Relaxed structures from a DFT study of these cases:
- an O vacancy with added N near the interface of monoclinic HfO2(001) on amorphous SiO2
- an O vacancy near the interface of monoclinic HfO2(001) on amorphous SiO2

They can include metastable forms and reference structures, such as a clean host or a free molecule. Learned potentials proposed many of the starting structures, and made any amorphous part.

A periodic cell (Hf50NO177Si39, charge +4, net moment 1 μB), relaxed in r2SCAN:
267
Lattice="11.4649 0 0 0.1224 11.5557 0 0 0 26.6217" pbc="T T T"
O 0.521 4.071 0.042
O 10.45 1.83 0.118
O 2.863 8.649 0.09
O 7.936 8.826 0.113
O 3.396 11.316 0.085
O 1.176 6.741 0.203
O 6.153 4.157 0.306
O 2.771 2.281 0.531
O 9.639 5.284 0.529
O 0.572 9.31 0.495
O 5.446 7.026 0.717
Hf 5.642 11.394 0.689
O 7.426 0.215 0.751
Hf 3.533 6.779 0.871
Hf 9.989 8.998 0.923
Hf 0.765 2.235 1.195
Hf 7.765 4.474 1.227
Hf 4.701 3.204 1.341
Hf 9.133 0.755 1.412
Hf 0.135 5.574 1.539
Hf 2.363 10.108 1.52
Hf 6.816 7.968 1.634
O 1.134 0.303 1.795
O 8.272 2.646 1.842
O 3.603 4.925 1.756
O 10.625 7.343 2.002
O 5.906 9.727 1.961
O 5.464 1.489 2.392
O 10.101 10.665 2.448
O 0.913 3.77 2.541
O 7.75 6.162 2.463
O 3.27 8.379 2.582
O 8.605 8.648 2.721
O 3.873 10.984 2.716
O 10.788 1.744 2.758
O 6.299 4.051 2.828
O 1.647 6.283 2.834
O 3.52 2.88 3.214
O 10.336 5.094 3.238
O 1.218 9.747 3.3
O 8.125 0.507 3.472
O 5.875 7.57 3.485
Hf 7.149 2.303 3.647
Hf 0.175 0.003 3.654
Hf 2.62 4.645 3.669
Hf 9.515 6.92 3.665
Hf 4.808 9.326 3.696
Hf 3.931 1.086 3.948
Hf 10.878 3.34 4.142
Hf 1.763 7.933 4.108
Hf 8.638 10.179 4.053
Hf 6.324 5.693 4.151
O 1.924 0.817 4.38
O 8.861 3.057 4.483
O 4.341 5.383 4.515
O 11.221 7.558 4.566
O 6.632 10.004 4.626
O 5.867 1.286 5.05
O 1.331 3.634 5.109
O 8.231 5.859 5.138
O 10.356 10.614 5.141
O 3.64 8.239 5.188
O 4.246 10.742 5.286
O 11.175 1.449 5.368
O 6.594 3.759 5.391
O 2.071 6.081 5.43
O 8.937 8.31 5.357
O 3.64 2.028 5.904
O 1.333 8.992 5.92
O 10.509 4.301 6.014
O 5.991 6.715 6.075
Hf 6.006 11.155 6.19
Hf 1.637 1.75 6.262
Hf 8.491 3.979 6.322
Hf 10.857 8.569 6.34
Hf 3.932 6.347 6.361
O 8.139 10.608 6.617
Hf 3.062 9.625 6.739
Hf 10.047 0.431 6.83
Hf 5.322 2.8 6.752
Hf 0.799 5.031 6.786
Hf 7.814 7.206 6.754
O 8.816 2.042 7.005
O 2.171 11.441 7.055
O 4.409 4.558 7.179
O 11.34 6.826 7.232
N 7.465 9.621 7.274
O 6.199 1.043 7.685
O 1.687 3.334 7.728
O 10.957 10.21 7.703
O 8.594 5.614 7.765
O 4.054 7.93 7.804
O 4.861 10.408 7.849
O 0.131 1.274 7.936
O 7.063 3.607 8.013
O 9.41 8.152 8.028
O 2.459 5.915 8.064
O 2.054 9.267 8.537
O 4.298 2.431 8.573
O 11.21 4.711 8.647
O 7.41 9.798 8.61
O 9.107 0.172 8.699
O 6.744 7.131 8.678
Hf 7.949 1.835 8.935
Hf 1.166 11.106 8.905
Hf 3.326 4.208 9.016
Hf 5.505 8.658 9.023
Hf 10.268 6.483 9.081
Hf 4.744 0.599 9.306
Hf 0.199 2.901 9.409
Hf 9.585 9.785 9.375
Hf 7.097 5.184 9.468
Hf 2.453 7.504 9.522
O 2.779 0.199 9.684
O 9.643 2.552 9.806
O 5.102 4.901 9.878
O 0.535 7.087 9.979
O 6.656 0.787 10.294
O 2.059 3.154 10.336
O 11.364 10.115 10.25
O 8.965 5.424 10.407
O 4.428 7.718 10.441
O 0.485 0.976 10.529
O 7.339 3.285 10.549
O 5.289 10.187 10.493
O 2.849 5.589 10.688
O 9.729 7.98 10.68
O 4.377 1.588 11.071
O 8.939 10.81 11.086
O 2.165 8.815 11.166
O 11.266 3.843 11.275
O 6.712 6.012 11.529
Hf 2.338 1.179 11.561
Hf 9.232 3.64 11.62
Hf 4.711 5.836 11.734
O 7.31 8.666 11.717
Hf 7.024 10.573 11.7
Hf 0.149 8.255 11.787
Hf 10.742 11.538 11.85
Hf 6.158 2.214 11.85
Hf 3.925 9.414 11.954
Hf 1.563 4.567 12.111
Hf 8.393 7.046 12.28
O 3.139 11.118 12.342
O 4.995 3.818 12.546
O 1.478 6.857 12.623
O 10.93 9.839 12.716
O 9.65 1.662 12.785
O 7.265 0.68 12.929
O 2.549 2.842 12.873
O 4.035 7.652 13.032
O 0.75 0.612 13.07
O 7.639 3.079 13.077
O 9.288 5.014 13.063
O 10.472 7.085 13.121
O 5.542 10.465 13.164
O 3.269 5.358 13.344
O 4.789 1.538 13.617
Si 3.991 3.029 13.618
O 0.404 4.762 13.649
Si 8.292 1.73 13.718
Si 2.72 6.867 13.664
Si 10.544 5.616 13.94
O 8.008 7.217 14.193
O 1.605 9.822 14.234
Si 5.062 0.015 14.331
Si 0.888 11.312 14.455
O 10.832 11.123 15.019
O 3.852 3.438 15.114
O 2.285 7.432 15.107
O 3.974 10.929 15.126
O 8.239 1.704 15.324
O 6.185 0.279 15.425
O 10.346 5.444 15.518
Si 1.564 8.828 15.55
O 8.915 9.294 15.456
O 1.621 0.473 15.632
Si 8.191 7.84 15.689
O 11.457 8.701 15.871
Si 10.326 9.882 15.973
Si 6.909 1.428 16.303
O 6.73 7.954 16.33
Si 2.923 11.14 16.337
O 6.02 2.788 16.422
Si 4.611 3.61 16.534
O 4.752 5.204 16.712
O 2.353 9.653 16.707
O 9.032 7.054 16.851
Si 10.22 5.97 17.058
O 0.139 6.665 17.523
O 10.212 10.413 17.466
O 3.457 0.372 17.558
O 3.573 3.018 17.597
O 4.559 7.751 17.603
Si 6.069 8.356 17.748
O 7.184 0.827 17.763
Si 4.181 6.192 17.884
O 6.313 9.941 17.854
O 2.598 6.04 18.048
O 9.951 4.82 18.199
Si 3.093 1.718 18.416
O 1.511 1.702 18.684
Si 1.196 6.432 18.731
Si 7.013 11.093 18.752
O 6.657 7.69 19.12
Si 10.054 10.624 19.059
O 4.96 5.684 19.205
O 10.726 0.409 19.449
O 8.459 10.695 19.374
Si 10.688 4.446 19.643
O 1.363 7.77 19.602
O 3.977 1.728 19.743
O 0.633 5.242 19.663
Si 0.37 1.514 19.831
O 11.005 2.89 19.892
O 10.752 9.397 19.854
O 5.917 11.354 19.905
Si 6.135 6.44 20.011
O 7.37 5.459 20.306
Si 0.726 8.959 20.466
O 1.795 10.186 20.459
Si 4.809 0.77 20.734
O 9.795 4.895 20.919
O 1.158 1.069 21.204
Si 8.323 5.02 21.535
O 5.454 6.818 21.45
O 3.648 0.015 21.614
O 5.854 1.678 21.556
Si 2.158 11.296 21.597
O 5.229 4.173 21.965
O 0.515 8.518 22.024
O 7.76 3.597 22.142
Si 6.266 2.993 22.365
Si 5.027 5.684 22.52
O 8.283 6.185 22.699
O 1.642 10.664 23.035
O 3.531 5.771 23.073
Si 0.713 9.354 23.385
O 5.965 5.825 23.843
O 6.072 2.5 23.92
Si 7.363 6.582 23.979
O 10.742 9.779 24.002
O 10.092 0.689 24.339
O 7.091 8.148 24.272
O 11.18 2.982 24.414
O 1.709 4.627 24.359
Si 3.219 5.135 24.526
O 8.234 10.425 24.533
O 3.526 1.426 24.588
O 1.326 8.413 24.569
O 10.71 5.503 24.754
Si 9.772 10.759 24.805
Si 4.815 2.418 24.894
O 4.13 3.871 25.017
Si 0.318 4.344 25.036
Si 11.046 1.613 25.2
O 8.113 6.008 25.323
Si 7.245 9.392 25.292
O 1.092 1.108 25.703
O 3.43 6.215 25.666
Si 9.661 6.189 25.756
O 5.919 10.166 25.779
Si 2.736 1.095 25.958
O 10.129 7.696 26.014
Si 1.369 8.22 26.154
O 5.215 1.801 26.381
O 9.934 10.777 26.448

A periodic cell (Hf50NO177Si39, charge +5), relaxed in HSE06:
267
Lattice="11.4649 0 0 0.1224 11.5557 0 0 0 26.6217" pbc="T T T"
O 0.51 4.079 0.029
O 10.452 1.836 0.101
O 2.859 8.659 0.087
O 7.95 8.827 0.108
O 3.39 11.326 0.072
O 1.197 6.75 0.208
O 6.139 4.164 0.298
O 2.764 2.288 0.515
O 9.633 5.292 0.523
O 0.574 9.314 0.486
O 7.418 0.25 0.715
O 5.447 7.059 0.734
Hf 5.643 11.412 0.676
Hf 3.535 6.787 0.827
Hf 9.997 9 0.898
Hf 0.762 2.247 1.172
Hf 7.752 4.492 1.207
Hf 4.678 3.223 1.302
Hf 9.124 0.77 1.378
Hf 0.127 5.584 1.522
Hf 2.358 10.124 1.504
Hf 6.827 7.994 1.633
O 3.587 4.951 1.747
O 1.135 0.315 1.79
O 8.272 2.667 1.821
O 10.621 7.347 2.002
O 5.967 9.769 2.021
O 5.447 1.523 2.355
O 10.095 10.684 2.434
O 0.904 3.785 2.529
O 7.744 6.18 2.459
O 3.271 8.403 2.592
O 10.793 1.753 2.746
O 8.618 8.655 2.715
O 3.89 10.994 2.678
O 6.309 4.072 2.818
O 1.623 6.298 2.844
O 3.507 2.906 3.186
O 10.331 5.099 3.23
O 1.217 9.761 3.293
O 8.096 0.507 3.42
O 5.894 7.598 3.499
Hf 0.176 0.014 3.632
Hf 7.142 2.316 3.605
Hf 2.607 4.666 3.649
Hf 9.512 6.919 3.648
Hf 4.791 9.317 3.677
Hf 3.904 1.114 3.889
Hf 8.641 10.206 4.002
Hf 10.882 3.346 4.129
Hf 6.317 5.7 4.141
Hf 1.74 7.943 4.106
O 1.916 0.848 4.36
O 8.865 3.028 4.479
O 4.338 5.394 4.506
O 11.192 7.581 4.571
O 6.661 10.047 4.768
O 5.837 1.318 4.986
O 1.333 3.638 5.106
O 8.236 5.834 5.133
O 10.324 10.633 5.133
O 3.622 8.232 5.195
O 4.149 10.73 5.236
O 11.195 1.45 5.371
O 6.602 3.762 5.384
O 2.062 6.082 5.429
O 8.895 8.313 5.382
O 3.662 1.982 5.905
O 1.304 8.983 5.918
O 10.508 4.293 6.001
O 5.998 6.711 6.075
Hf 5.83 11.222 6.137
Hf 1.66 1.757 6.253
Hf 8.502 3.934 6.304
Hf 3.922 6.346 6.345
Hf 10.829 8.572 6.344
Hf 5.328 2.826 6.749
Hf 7.84 7.114 6.743
Hf 3.018 9.605 6.745
Hf 10.116 0.449 6.848
Hf 0.793 5.031 6.787
O 8.409 10.48 6.782
O 8.833 2.019 7.014
O 2.157 11.433 7.056
O 4.397 4.557 7.172
O 11.31 6.826 7.235
N 7.38 10.221 7.369
O 6.19 1.026 7.663
O 1.686 3.335 7.724
O 10.99 10.207 7.721
O 8.588 5.567 7.773
O 4.024 7.907 7.803
O 4.819 10.382 7.848
O 0.154 1.276 7.956
O 7.059 3.582 8.005
O 9.367 8.147 8.021
O 2.446 5.901 8.063
O 7.435 9.776 8.533
O 4.308 2.432 8.564
O 11.208 4.705 8.641
O 2.054 9.257 8.551
O 9.086 0.154 8.695
O 6.75 7.167 8.654
Hf 7.953 1.842 8.943
Hf 1.186 11.103 8.921
Hf 3.321 4.202 9.014
Hf 5.444 8.628 9.023
Hf 10.263 6.469 9.087
Hf 4.737 0.607 9.317
Hf 0.202 2.904 9.424
Hf 9.642 9.763 9.403
Hf 7.089 5.177 9.486
Hf 2.426 7.479 9.538
O 2.787 0.207 9.691
O 9.645 2.537 9.813
O 5.098 4.907 9.872
O 0.521 7.066 9.999
O 6.654 0.787 10.29
O 2.058 3.155 10.339
O 11.391 10.12 10.267
O 8.961 5.415 10.401
O 4.405 7.71 10.44
O 0.493 0.975 10.545
O 7.342 3.288 10.544
O 5.312 10.162 10.49
O 2.852 5.582 10.69
O 9.743 7.98 10.672
O 4.378 1.595 11.065
O 8.949 10.798 11.071
O 2.163 8.785 11.18
O 11.266 3.845 11.27
O 6.709 6.021 11.511
Hf 2.342 1.183 11.576
Hf 9.236 3.634 11.623
Hf 4.708 5.827 11.74
Hf 7.036 10.565 11.722
Hf 0.154 8.237 11.815
O 7.336 8.671 11.767
Hf 6.157 2.211 11.859
Hf 10.752 11.534 11.875
Hf 3.925 9.407 11.963
Hf 1.558 4.568 12.128
Hf 8.39 7.036 12.324
O 3.133 11.104 12.318
O 5.002 3.824 12.543
O 1.479 6.831 12.644
O 10.927 9.826 12.716
O 9.65 1.655 12.79
O 7.271 0.681 12.928
O 2.559 2.846 12.878
O 4.037 7.629 13.021
O 0.754 0.596 13.088
O 7.649 3.071 13.064
O 9.279 5.013 13.058
O 10.468 7.067 13.133
O 5.531 10.481 13.162
O 3.273 5.343 13.348
O 4.801 1.555 13.598
Si 3.998 3.048 13.624
O 0.385 4.741 13.648
Si 8.296 1.73 13.725
Si 2.73 6.853 13.676
Si 10.532 5.596 13.954
O 8.004 7.181 14.222
O 1.61 9.815 14.245
Si 5.066 0.037 14.331
Si 0.882 11.295 14.477
O 10.826 11.092 15.023
O 3.878 3.438 15.122
O 2.31 7.436 15.108
O 3.962 10.986 15.115
O 8.24 1.714 15.324
O 6.191 0.3 15.416
O 10.336 5.409 15.523
O 8.951 9.238 15.467
Si 1.594 8.829 15.567
O 1.596 0.459 15.658
Si 8.201 7.805 15.72
O 11.497 8.701 15.912
Si 10.341 9.856 15.996
Si 6.916 1.437 16.313
Si 2.925 11.154 16.346
O 6.033 2.796 16.437
O 6.744 7.951 16.351
Si 4.625 3.615 16.551
O 4.753 5.207 16.724
O 2.402 9.652 16.703
O 9.03 7 16.869
Si 10.221 5.922 17.072
O 0.144 6.612 17.519
O 10.2 10.396 17.478
O 3.449 0.383 17.566
O 3.585 3.017 17.602
O 4.574 7.748 17.619
O 7.189 0.82 17.76
Si 6.079 8.353 17.768
Si 4.189 6.192 17.902
O 6.328 9.935 17.869
O 2.608 6.044 18.069
O 9.957 4.776 18.211
Si 3.094 1.727 18.428
O 1.515 1.721 18.696
Si 1.192 6.406 18.739
Si 7.021 11.095 18.761
O 6.672 7.686 19.131
Si 10.055 10.625 19.069
O 4.975 5.68 19.211
O 10.741 0.405 19.433
O 8.465 10.71 19.387
O 1.326 7.748 19.605
Si 10.694 4.421 19.659
O 0.639 5.213 19.667
Si 0.377 1.505 19.838
O 3.978 1.724 19.752
O 11.005 2.872 19.927
O 10.745 9.402 19.87
O 5.923 11.359 19.904
Si 6.149 6.437 20.015
O 7.379 5.454 20.312
Si 0.713 8.943 20.471
O 1.8 10.152 20.465
Si 4.809 0.762 20.736
O 9.801 4.888 20.927
O 1.165 1.039 21.201
O 5.463 6.817 21.449
Si 8.329 5.009 21.537
O 5.848 1.669 21.564
Si 2.165 11.269 21.59
O 3.774 11.55 21.606
O 5.245 4.172 21.961
O 0.499 8.506 22.029
O 7.767 3.585 22.139
Si 6.273 2.986 22.356
Si 5.034 5.68 22.507
O 8.283 6.169 22.704
O 3.532 5.754 23.049
O 1.646 10.647 23.031
Si 0.708 9.35 23.378
O 5.957 5.835 23.839
O 6.068 2.502 23.914
Si 7.359 6.58 23.97
O 10.743 9.785 24.005
O 10.088 0.694 24.331
O 7.097 8.146 24.272
O 11.188 2.983 24.398
O 1.704 4.643 24.355
Si 3.22 5.132 24.501
O 8.228 10.427 24.529
O 3.517 1.427 24.57
O 1.32 8.414 24.567
O 10.7 5.497 24.746
Si 9.765 10.765 24.79
Si 4.805 2.417 24.87
O 4.115 3.865 25.012
Si 0.314 4.346 25.02
Si 11.047 1.617 25.182
O 8.107 6.014 25.323
Si 7.247 9.388 25.286
O 3.446 6.215 25.637
O 1.09 1.121 25.702
Si 9.655 6.185 25.744
O 5.923 10.142 25.806
Si 2.736 1.103 25.941
O 10.142 7.683 26.016
Si 1.368 8.225 26.146
O 5.194 1.801 26.362
O 9.926 10.783 26.436

A periodic cell (Hf50NO177Si39, charge +5), relaxed in HSE06:
267
Lattice="11.4649 0 0 0.1224 11.5557 0 0 0 26.6217" pbc="T T T"
O 0.51 4.088 0.027
O 10.451 1.844 0.1
O 2.861 8.667 0.085
O 7.942 8.834 0.095
O 3.387 11.332 0.076
O 1.197 6.758 0.21
O 6.133 4.164 0.294
O 2.76 2.296 0.51
O 9.632 5.296 0.524
O 0.572 9.321 0.483
O 7.42 0.254 0.712
O 5.445 7.047 0.72
Hf 5.646 11.414 0.65
Hf 3.531 6.791 0.824
Hf 9.993 9.002 0.892
Hf 0.76 2.261 1.171
Hf 7.745 4.501 1.2
Hf 4.673 3.224 1.303
Hf 9.123 0.779 1.379
Hf 0.124 5.595 1.525
Hf 2.354 10.128 1.507
Hf 6.816 7.996 1.617
O 3.586 4.955 1.746
O 1.133 0.327 1.798
O 8.27 2.677 1.819
O 10.621 7.357 2.002
O 5.929 9.763 1.976
O 5.444 1.526 2.358
O 10.097 10.69 2.441
O 0.898 3.795 2.528
O 7.74 6.186 2.452
O 3.258 8.41 2.587
O 10.789 1.764 2.745
O 8.61 8.657 2.695
O 3.871 10.998 2.696
O 6.304 4.08 2.814
O 1.624 6.303 2.845
O 3.494 2.906 3.175
O 10.331 5.112 3.235
O 1.203 9.771 3.295
O 8.096 0.519 3.414
O 5.884 7.604 3.483
Hf 0.178 0.031 3.628
Hf 7.148 2.33 3.601
Hf 2.607 4.67 3.646
Hf 9.506 6.93 3.651
Hf 4.791 9.333 3.669
Hf 3.909 1.121 3.894
Hf 8.634 10.205 3.982
Hf 10.877 3.359 4.131
Hf 6.313 5.711 4.136
Hf 1.743 7.953 4.104
O 1.922 0.844 4.367
O 8.861 3.046 4.479
O 4.331 5.395 4.509
O 11.198 7.593 4.568
O 6.648 10.059 4.677
O 5.843 1.327 4.993
O 1.329 3.652 5.106
O 8.22 5.857 5.128
O 3.627 8.254 5.19
O 10.246 10.661 5.182
O 4.2 10.76 5.254
O 11.203 1.458 5.364
O 6.598 3.774 5.384
O 2.058 6.099 5.433
O 8.907 8.322 5.367
O 3.657 2.032 5.883
O 1.315 9.009 5.917
O 10.505 4.308 6.001
O 5.979 6.727 6.064
Hf 5.912 11.232 6.115
Hf 1.667 1.77 6.249
Hf 8.495 3.967 6.306
Hf 3.916 6.35 6.347
Hf 10.839 8.58 6.339
Hf 7.803 7.167 6.744
Hf 3.047 9.618 6.74
Hf 10.116 0.472 6.85
Hf 5.324 2.836 6.751
Hf 0.791 5.041 6.788
O 7.951 10.456 6.819
O 8.835 2.035 7.009
O 2.196 11.45 7.062
O 4.407 4.574 7.189
O 11.305 6.838 7.241
N 7.545 9.512 7.495
O 6.183 1.047 7.654
O 1.682 3.345 7.724
O 10.98 10.218 7.71
O 8.586 5.604 7.766
O 4.016 7.905 7.808
O 4.926 10.346 7.8
O 0.168 1.28 7.95
O 7.07 3.588 8.007
O 9.379 8.186 8.027
O 2.438 5.901 8.067
O 2.068 9.267 8.545
O 9.071 0.123 8.644
O 4.295 2.429 8.559
O 11.199 4.708 8.643
O 6.725 7.112 8.675
O 7.356 9.768 8.718
Hf 7.953 1.825 8.929
Hf 1.2 11.109 8.91
Hf 3.321 4.205 9.019
Hf 5.448 8.592 9.042
Hf 10.253 6.47 9.085
Hf 4.752 0.605 9.306
Hf 0.203 2.906 9.424
Hf 9.657 9.781 9.438
Hf 7.09 5.168 9.484
Hf 2.421 7.48 9.539
O 2.804 0.193 9.686
O 9.65 2.506 9.814
O 5.099 4.884 9.891
O 0.517 7.068 9.998
O 6.653 0.781 10.285
O 2.059 3.151 10.338
O 11.401 10.129 10.263
O 8.963 5.404 10.397
O 0.507 0.972 10.544
O 7.351 3.272 10.543
O 4.396 7.689 10.455
O 5.297 10.148 10.494
O 2.846 5.578 10.692
O 9.742 7.979 10.678
O 4.386 1.592 11.054
O 8.962 10.825 11.082
O 2.159 8.783 11.18
O 11.266 3.841 11.268
O 6.71 6.019 11.523
Hf 2.357 1.181 11.57
Hf 9.236 3.627 11.62
Hf 4.709 5.82 11.745
Hf 7.035 10.565 11.715
Hf 0.155 8.226 11.822
O 7.349 8.677 11.793
Hf 6.161 2.211 11.857
Hf 10.769 11.547 11.889
Hf 3.921 9.404 11.969
Hf 1.56 4.562 12.13
Hf 8.388 7.031 12.336
O 3.133 11.103 12.322
O 5.006 3.817 12.551
O 1.48 6.826 12.649
O 10.942 9.826 12.71
O 9.655 1.656 12.799
O 7.272 0.68 12.925
O 2.563 2.842 12.875
O 4.037 7.628 13.032
O 0.766 0.6 13.098
O 7.651 3.07 13.064
O 9.283 5.005 13.057
O 10.469 7.062 13.141
O 5.535 10.481 13.158
O 3.273 5.338 13.351
O 4.798 1.547 13.597
Si 4 3.041 13.627
O 0.386 4.733 13.65
Si 8.296 1.728 13.726
Si 2.732 6.847 13.682
Si 10.533 5.587 13.957
O 8.009 7.169 14.234
Si 5.069 0.032 14.33
O 1.617 9.811 14.251
Si 0.892 11.292 14.483
O 10.832 11.088 15.021
O 3.875 3.429 15.125
O 2.309 7.428 15.115
O 3.968 10.977 15.117
O 8.241 1.711 15.326
O 6.193 0.297 15.416
O 10.337 5.402 15.527
O 8.957 9.233 15.468
Si 1.599 8.824 15.573
O 1.603 0.452 15.668
Si 8.208 7.8 15.727
O 11.502 8.702 15.921
Si 10.345 9.855 15.998
Si 6.917 1.434 16.313
O 6.034 2.792 16.437
O 6.751 7.948 16.357
Si 2.934 11.147 16.351
Si 4.625 3.611 16.552
O 4.753 5.203 16.722
O 2.411 9.645 16.709
O 9.038 6.999 16.877
Si 10.227 5.917 17.076
O 0.152 6.605 17.52
O 10.2 10.403 17.476
O 3.459 0.379 17.568
O 3.588 3.014 17.607
O 4.579 7.744 17.621
O 7.191 0.818 17.761
Si 6.083 8.351 17.771
Si 4.195 6.188 17.902
O 6.329 9.934 17.871
O 2.615 6.04 18.076
O 9.962 4.772 18.215
Si 3.099 1.722 18.43
O 1.519 1.713 18.696
Si 1.198 6.403 18.742
Si 7.024 11.093 18.762
O 6.677 7.686 19.134
Si 10.058 10.624 19.069
O 4.986 5.674 19.208
O 10.745 0.402 19.439
O 8.468 10.708 19.389
O 1.332 7.745 19.608
Si 10.7 4.418 19.663
O 0.643 5.212 19.673
Si 0.382 1.502 19.841
O 3.981 1.722 19.755
O 11.012 2.869 19.928
O 10.75 9.398 19.863
O 5.927 11.357 19.907
Si 6.155 6.434 20.015
O 7.386 5.452 20.314
Si 0.716 8.941 20.471
O 1.803 10.151 20.465
Si 4.814 0.759 20.738
O 9.806 4.882 20.932
O 1.171 1.038 21.203
O 5.467 6.816 21.447
Si 8.334 5.005 21.539
O 5.852 1.667 21.566
Si 2.17 11.267 21.591
O 3.779 11.546 21.608
O 5.246 4.172 21.96
O 0.498 8.508 22.029
O 7.768 3.583 22.141
Si 6.273 2.986 22.357
Si 5.034 5.68 22.505
O 8.287 6.165 22.707
O 3.532 5.759 23.045
O 1.653 10.645 23.032
Si 0.712 9.35 23.378
O 5.957 5.835 23.837
O 6.065 2.505 23.914
Si 7.359 6.58 23.968
O 10.751 9.79 24.009
O 10.088 0.7 24.33
O 1.699 4.653 24.348
O 7.099 8.148 24.259
O 11.189 2.988 24.398
Si 3.215 5.139 24.496
O 8.236 10.428 24.517
O 3.512 1.429 24.569
O 1.322 8.412 24.566
O 10.694 5.5 24.744
Si 9.77 10.77 24.789
Si 4.799 2.422 24.867
O 4.109 3.87 25.004
Si 0.312 4.353 25.018
Si 11.046 1.622 25.183
O 8.102 6.017 25.326
Si 7.25 9.393 25.269
O 3.438 6.221 25.634
O 1.087 1.122 25.703
Si 9.652 6.187 25.744
O 5.925 10.158 25.773
Si 2.733 1.107 25.941
O 10.138 7.686 26.014
Si 1.37 8.232 26.145
O 5.19 1.806 26.358
O 9.924 10.789 26.437
